Computed values

Compound, Symmetry, System, Method, Remark, Hole mass (harmonic mean over directions) [m_e], observed
SrTeWO6, P3, on the lattice of BaTeWO6, DFT-PBEsol, doubtful: two programs disagree under PBEsol, 2.999, -
trigonal SiC, No. 156, under biaxial strain of +1% in the (11-20) plane, revTPSS, -, 0.623, "unstrained SiC (α, P63mc): hole mass = 1 m_e (weighted average)"
cubic NaBaZnSb, No. 216, constrained to the NaBaHgSb lattice, DFT-PBEsol, doubtful, 1.179, -
C3H9ClSi, P21/m, "+3% biaxial strain in the (100) plane, other dimensions held", HSE06+D3, doubtful, 2.547, -